Simulation summary

compound	system	theory	remark	result
N_O in low-density a-InGaZnO4 (5.24 g/cm³)	O site with bond lengths of 2.02, 2.04 Å (O–Zn) and 2.22, 2.23 Å (O–In) before defect formation, εF at the CBM, μ = ½E(N2) and ½E(O2)	HSE06 (relaxed in HSE06)	a learned potential made the glass; not checked against measurements, and a related check on crystals missed; one site in one model; includes a lasting rearrangement of the glass	charged-state formation energy (q = +1) 5.77 eV
diamond cubic elemental silicon	platinum-carbon pair (Pt_{Si}–C_{i}), charge -1, spin 1/2, about Cs symmetry, nucleus: C with 3 Si at 1.81 to 1.87 Å, part of the defect and with the most spin	HSE06	-	isotropic ¹³C hyperfine coupling constant 59.1 MHz; ¹³C anisotropic hyperfine parameter b (A∥ = a + 2b) 50.9 MHz; spin density integrated over the atom's Voronoi cell 0.593 electrons; s-projected spin magnetization within the atom's PAW sphere 0.018 electrons; p contribution to the site's PAW-sphere spin magnetisation 0.291 electrons
SiH3Cl(ads) on Si-terminated TiSi2(111), C54 phase	-	rev-vdW-DF2	a pose with a barely broken bond is lower; some starts fell apart, so it may be short-lived	change in zero-point energy upon adsorption 0.02 eV; net atoms-in-molecules (AIM) charge of the adsorbate -0.04 e; ΔWF on adsorption, 1.36 nm² per adsorbate -0.10 eV; top harmonic vibrational frequency of the adsorbed species 2189 1/cm
MoO(OH)Br2* → MoO2Br2* + H* on the Si-terminated Mo3Si(110) surface	-	rev-vdW-DF2	this method puts whole depositions too far uphill	ΔE of reaction with adsorbates at infinite separation -0.06 eV
amorphous Si3N4 with 4.3 NH2 and 4.3 NH per nm²	reaction C6H4N3* + H2 → benzotriazole + H* at a full inhibitor layer of benzotriazole (bound by benzotriazole + NH2* → C6H4N3* + NH3; 3.4 per nm²), 1.16 nm² cell, gas at 10 Pa	transition-state theory on HSE06-D3(BJ)//r2SCAN+rVV10	r2SCAN+rVV10 missed its lab check on layers' densities and losses; its edge-sharing tetrahedra may be unusually reactive; one patch of a glass that a learned potential made; the slab has a lower form	activation energy for reaction out of the adsorbed state from the Arrhenius equation at 250 °C 2.33 eV; base-10 logarithm of the unimolecular rate constant from the adsorbed state in s⁻¹ at 250 °C -12.4; log10(k_−1/s⁻¹) for the reverse step at 250 °C -6.5; Ea,des of the gaseous product at 250 °C (Arrhenius) 0.95 eV; 250 °C desorption rate constant of the gaseous product, as log10(k/s⁻¹) 8.5; log10 γ (γ = reaction probability per collision) at 250 °C -24.8
gas-phase dissociation TaF4(OtBu)⁺ (rearranged) → TaF3(OtBu) + F⁺	-	ωB97M-V//ωB97X-D3(BJ)	not checked against measurements	dissociation energy at 0 K 13.92 eV
bimolecular gas-phase abstraction step SiH3 + InF3 → SiH3F + InF2	-	ωB97X-D3(BJ)	-	net atomic charge of In in the first product by Hirshfeld partitioning 0.71 e; d(Si–F) of the new bond in the second product 1.61 Å; MBO of the newly formed Si–F bond in product 2 1.06; q_Hirshfeld(Si) in product 2 0.43 e
bare Ru(0001)	pentakis(dimethylamido)tantalum adsorbed on a full inhibitor layer of bis(dimethylamino)dimethylsilane (bound by SiMe2(NMe2)2 → SiC6H17N2* + ½ H2; 1.9 per nm²), 1.57 nm² cell, gas at 10 Pa	transition-state theory on r2SCAN+rVV10	not checked against measurements; with estimated vibrations	log10(equilibrium coverage) of the molecularly adsorbed species at 250 °C, as a fraction of sites and with reactions neglected -9.7
amorphous SiO2 with 4.1 OH per nm²	reaction O-H* + HfI4 → O-HfI3* + HI at a full inhibitor layer of (dimethylamino)trimethylsilane (bound by SiMe3(NMe2) + H* → SiC3H9* + C2H7N; 2.8 per nm²), less one molecule per cell,, 1.45 nm² cell	rev-vdW-DF2//r2SCAN+rVV10	not checked against measurements; one patch of a glass that a learned potential made; the slab has a lower form	transition-state energy relative to the separated reactants 0.15 eV; activation barrier from the adsorbed state 0.63 eV; change in transition-state energy due to the inhibitor (inhibited − uninhibited, most favorable site on each) 0.73 eV; reaction energy from the separated reactants to the adsorbed products -0.22 eV; ΔE_rxn (separated reactants → separated products) 0.08 eV
amorphous Al2O3 with 7.2 OH per nm²	surface O atom (bonded to H and 2 Al, and to Zr of the adsorbate; donating an H bond to O; 1.3 Å below the adsorbate-free surface's top heavy atom) beside intact adsorbed ZrCl4, coverage 0.90 per nm²	r2SCAN ΔSCF on r2SCAN+rVV10 geometries	its lab check passed, but had no case like this; one small patch, and a learned potential made the glass; the surface is metastable, as it has a lower form; a bond of the surface opens	O 1s core ionization energy (relative to the vacuum level of the surface with no adsorbate, calibrated using one experimental peak) 537.31 eV; XPS chemical shift of O 1s from the substrate component 1.28 eV; O 1s initial-state shift vs. the substrate line 1.09 eV; screening component of the substrate-referenced oxygen 1s binding-energy shift 0.19 eV
an adlayer of atomic F on Al-terminated Al3Ta(110)	1.4 nm² cell	rev-vdW-DF2	not checked against measurements; the surface itself rearranges	integral formation energy per adsorbate at 10.8 nm⁻², referred to gaseous F2 -4.38 eV
third transition state in the aqueous oxidation of the Si-H bond of Si(NH2)3-H (a cluster model of hydrogen-rich nitride or polysilazane) by H2O2	3 further explicit waters, etchant at 1 mol/L, multistep oxidation; at this point: Si-O forms	ωB97M-V/SMD//B3LYP-D4	-	Si(central)–H(leaving) Wiberg index 0.79; IAO net charge q(Si) of the central atom 1.47 e; leaving H atom charge (IAO) -0.25 e; Wiberg bond order (WBO) of the forming silicon–oxygen bond 0.19
a-HfO2 with 6.7 F/nm²	reaction Hf(hfac)3* + F* + Hhfac(g) → Hf(hfac)4* + HF(g) at a top Hf atom (originally bonded to 5 F and 1 O), surface unit cell of 1.19 nm²	r2SCAN+rVV10	not checked against measurements; a state may be metastable; crowded by its periodic images; one patch of a glass that a learned potential made; the surface is metastable, as it has a lower form	reaction energy for uptake of the ligand 1.07 eV
bare AlN(10-10)	surface Al atom (bonded to 3 N, and to F of the adsorbate; 0.1 Å above the adsorbate-free surface's top heavy atom; Al-N 1.88 to 1.95 Å, Al-adsorbate F 1.66 Å; one of 2 alike) beside reacted WF6 (split into F4W (on Al and N) and 2 × F (on Al)), coverage 1.08 per nm²	HSE06 ΔSCF on r2SCAN+rVV10 geometries	its lab check passed, but had no case like this; other products may be lower	XPS chemical shift of Al 2p3/2 from the substrate component 0.63 eV
reaction MoH(NH3)Cp2* → MoHCp2* + NH3* on Mo/N-terminated β-Mo2N(001)	-	harmonic transition-state theory on r2SCAN+rVV10//rev-vdW-DF2	the same calculation in rev-vdW-DF2 missed its lab check on barriers; the program warned about an electronic state	log10 of the reverse rate constant in s⁻¹ at 300 °C, per site at unit coverages 3.9
hydroxylated wurtzite ZnO(0001) (5.6 bridging OH/nm²)	Zr atom (in C6H18N3Zr; bonded to 3 N, and to 2 O of the surface) of the adsorbed product of the step O-H* + Zr(NMe2)4 → O-Zr(NMe2)3* + HNMe2, adsorption density 0.92 nm⁻²	PBEsol ΔSCF on r2SCAN+rVV10 geometries	not checked against measurements; the slab has an unscreened polarization field; the product may have lower forms; less sure for a transition metal in a compound	core-level Zr 3d5/2 binding-energy shift (relative to Zr bonded to 4 N in gaseous Zr(NMe2)4) -1.42 eV